Computed values

According to DFT-PBEsol, Sb incorporated on the Be sublattice in beta-quartz-type beryllium fluoride (1 in 9) has a total magnetic moment per cell of 1 μB. According to DFT-PBE, tetragonal MgAl2O4 (magnesium aluminate) (I41/amd) has an a of 5.774 Å and a cell length c of 8.165 Å.